Calculated properties

formula	system	method	remark	result
gaseous HfBr	name: hafnium monobromide	G0W0@ωB97X-D3(BJ)//ωB97X-D3(BJ)	not checked against measurements	binding energy of the occupied level numbered 1 from the HOMO, degenerate sets counted once 6.9 eV; binding energy of the occupied level numbered 2 from the HOMO, degenerate sets counted once 7.0 eV; binding energy of the occupied level numbered 3 from the HOMO, degenerate sets counted once 7.6 eV; binding energy of the occupied level numbered 4 from the HOMO, degenerate sets counted once 11.1 eV; binding energy of the occupied level numbered 5 from the HOMO, degenerate sets counted once 12.3 eV; binding energy of the occupied level numbered 6 from the HOMO, degenerate sets counted once 23.6 eV
In-Ga-Zn oxide (amorphous, 10:1:1 metal atomic ratio)	O atom (neighbours In at 2.05 Å (which has 5 O), In at 2.09 Å (6 O), In at 2.10 Å (4 O); 2.18 Å from the defect) at an O vacancy (charge +2; the missing O was bonded to 4 In; nearest metals In at 2.2 Å, In at 2.4 Å, In at 2.7 Å, In at 2.8 Å and In at 3.5 Å), convolved with a 1 eV broadening function, energies calibrated on the observed peak of ZnO	r2SCAN with half a core hole	not checked against measurements; a learned potential made the glass	absolute height of the 1st of 4 peaks in the oxygen K-edge absorption spectrum 1.05 Mb; absolute height of the 2nd of 4 peaks in the oxygen K-edge absorption spectrum 0.75 Mb; O K-edge absorption cross section at the 3rd of 4 peaks 0.61 Mb; cross section at the 4th of 4 maxima in the O K-edge XANES 0.56 Mb
InP	nearest-neighbor $\mathrm{V_{P}}$–$\mathrm{H_{i}}$ pair, charge 0, C2v symmetry, local vibrational mode: the 2nd highest of 3, a bend or wag of H across its bonds to In and In	r2SCAN meta-GGA	the cell may be too small; may depend on the cell's size and k-points	fractional contribution of the defect's hydrogen atom to the kinetic energy of the mode 0.99; vibration angle of the defect's H atom from a ⟨100⟩ direction 1 degrees
Ti on the W sublattice in 2D Janus WSSe (2H, free-standing monolayer)	-	r2SCAN+rVV10	not checked against measurements	defect formation energy in the neutral charge state, with chemical potentials set by hcp Ti and bcc W -0.73 eV
Ru(OH)$_4$(H$_2$O)$_2$ + C$_2$H$_8$O$_7$P$_2$ = Ru(C$_2$H$_5$O$_7$P$_2$)(OH)(H$_2$O)$_2$ + 3 H$_2$O (aqueous)	ligand, in any protonation state: 1-hydroxyethane-1,1-diphosphonate	r2SCAN-D4/SMD//B3LYP-D4 with no outer waters	not checked against measurements, and ωB97M-V/SMD's mean absolute error on binding constants is 9.3 log units	log K at 25 °C 17.5
baddeleyite-type HfO$_2$	nearest-neighbor $\mathrm{N_{O}}$–$\mathrm{N_{O}}$ pair, at O sites with 4 Hf neighbors (average 2.20 Å) and 4 Hf neighbors (average 2.20 Å), spin moment 1 μB in the -1 charge state and 0 μB in the -2 charge state, with the -2 charge state in a metastable structure	HISS	one charge is never the lowest (negative U); the pair isn't bound at some charges; this method missed its lab check	(1-/2-) double acceptor level above the valence band 2.54 eV; (1-/2-) double acceptor level below the conduction band 4.04 eV
a free-standing (001) film of 10 cation layers cut from rutile (P42/mnm) TiO2	2×2 cell, with 4 HF taken up on each face per 84 Å² cell	r2SCAN+rVV10	not checked against measurements	bond length averaged over surface fluorine atoms attached to 1 cation 1.81 Å; average Bader charge of surface F bonded to 1 cation -0.67 e; ⟨M–O⟩ bond length of 2-coordinated surface O atoms 1.82 Å; average Bader charge on surface O atoms bonded to 2 cations -1.07 e; mean metal–ligand bond length of surface OH species attached to 2 metal centres 2.01 Å; average Bader charge of surface OH bonded to 2 cations -0.61 e
surface reaction Si$_3$H$_8$_ad → SiH$_3$SiH$_2$SiH$_2$_ad + H_ad on Si-terminated NiSi$_2$(111) in the presence of 15.6 coadsorbed Ni per nm²	slab cell with a surface area of 1.15 nm²	harmonic transition-state theory on rev-vdW-DF2	this method missed its lab check on clean surfaces' barriers	reactive sticking coefficient at 300 °C (log10) 0.0
CH$_2$ on CoSi$_2$(111) with Si termination and an Co precoverage of 2.7 per nm²	slab cell with a surface area of 1.12 nm²	rev-vdW-DF2	-	shortest adsorbate-to-substrate C–Si bond distance 1.84 Å; shortest adsorbate-to-substrate C–Co bond distance 2.09 Å; d(C–H) in the adsorbate 1.10 Å
NiCl2(10-14) with one added NiCl2 unit	reaction NiH* + Cl* + H2(g) → NiH2* + HCl(g) at the added Ni atom (originally bonded to 4 Cl), 1.44 nm² cell	rev-vdW-DF2//r2SCAN+rVV10	not checked against measurements; a state may be metastable; another spin state is close in energy; its electronic state is in doubt	ΔE of ligand uptake 1.52 eV
otherwise H-terminated Ge(001)-2×1	band of the symmetric B-H stretch of BH2 bonded to two Ge (one mode per cell) at the reacting site after the step B2H6(g) → BH3* + BH3(g) (at the two atoms of one dimer (bare Ge and bare Ge)), 2.6 nm² per periodic cell	DFT (PBEsol)	not checked against measurements; the product may have lower forms	absolute IR intensity A per cell (E-field perpendicular to the surface) 18 km/mol
initially clean Mo(100) surface with S at a coverage of 1.3 × 10¹⁴ cm⁻²	recoil ejection of Mo from the surface, Mo kicked along the outward surface normal with 7.485 eV, bonded by 9 Mo-Mo and 1 Mo-S bonds, 1.42 Å beneath the topmost atom, 0.79 nm² supercell, T = 0 K, single trajectory	r2SCAN molecular dynamics	-	height gained by the molybdenum atom after 160.99 fs 3.54 Å; height gained by the molybdenum atom after 207.7 fs 4.02 Å